## As vacancy with 2 added H near the interface of Al2O3 on Ga-terminated GaAs(001), 1.7 Å from interface 1 into the GaAs, whose upper (001) face is cation-terminated and abuts Al2O3
HSE06 hybrid DFT results
remark: one site in one model; the defect moves or rebonds away from this site; includes a wider rearrangement of the stack; a lower state of another sort isn't counted; not checked against measurements
energy change upon passivation, with atoms supplied by or released as H2 molecules and the Fermi energy at the center of the GaAs bandgap (negative when exothermic): -1.10 eV

## the reaction Ru(CO)4* → Ru(CO)3* + CO* on Al/Ru-terminated RuAl(110)
RPBE//rev-vdW-DF2 results
remark: the barrier may be far too high, as the path may not begin at the reactant's lowest pose; it probably has a faster way to split; the saddle is mainly another motion than the bond's breaking; further bonds break past the saddle
ETS relative to the gas-phase reactant: -2.97 eV